formula & experiment & functional & theoretical energy gap [eV] \\
\hline
chalcopyrite zinc silicon phosphide & band gap = 2.1 eV (chalcopyrite) & hybrid DFT (HSE06) & 1.99 \\